DFT results

BaIr2SnSb [P21/m, No. 11] by r²SCAN → ρ × λ (worst axis) 39.9 ×10⁻¹⁶ Ω m²
Rb4Ag3NpBr12 [Im-3m, No. 229] by r²SCAN+U → mean Rb Bader volume 32.6 Å^3, mean Ag Bader volume 18.7 Å^3, mean Np Bader volume 19.0 Å^3, mean Br Bader volume 39.5 Å^3
Ca3SbP [P21/c, No. 14] by r²SCAN+rVV10 → heat of formation -1.26 eV per atom
Sr2HfRuO6 [I4/m, No. 87] by r²SCAN → fractional change in magnetic moment per fractional change in volume 0.09, modulus of hydrostatic compression 178 GPa